Calculated properties

[r2SCAN] P4ON6 [Pnnm]: shear modulus = 75.9 GPa, Young's modulus = 198 GPa, Poisson ratio = 0.30, density = 2.59 g/cm³, hydrostatic bulk modulus = 158 GPa, universal anisotropy index = 0.73